| formula | space group | method | remark | energy of mixing from Mg2CdZnO4 and Sn2CdZnO4 in the P4/mmm structure [meV/atom] |
|---|---|---|---|---|
| MgSnCdZnO$_4$ | Pmmm | MACE-MPA-0 (machine-learned potential) | doubtful: the cell and its end members may not have kept one structure | 51.27 |